DFT results

unsupported 6-cation-layer (001) slab cleaved from ferroelectric o-ZrO2 (Pca21), bulk P ∥ c, 1×2 cell, 2 × [OH⁻(ads) on the +P face, H⁺(ads) on the −P face] + 1 Sr_Zr + 1 V_O per 53 Å² cell, central layers doped | LDA on r2SCAN+rVV10 geometries (remark: not checked against measurements) | dopant formation energy with rock-salt SrO as source and monoclinic ZrO2 as sink 0.018 eV per Sr
unsupported 6-cation-layer (001) slab cleaved from ferroelectric o-Hf0.5Zr0.5O2 (Pca21), polar axis c, Hf and Zr in alternate planes, 1×2 cell, with 2 × (OH⁻ added on the positive face and H⁺ added on the negative face), doped with 1 Sr for Hf and 1 O vacancy per 53 Å² cell, dopants in the outermost cation layer at the polarization's negative face | r2SCAN+rVV10 (remark: not checked against measurements) | dopant formation energy with rock-salt SrO as source and monoclinic HfO2 as sink -1.528 eV per Sr